First-principles data

At the MACE-MPA-0 (machine-learned potential) level, the (010) C54 Al2Ru surface (12.0 Å thin film) shows a surface energy σ of 1.97 J/m².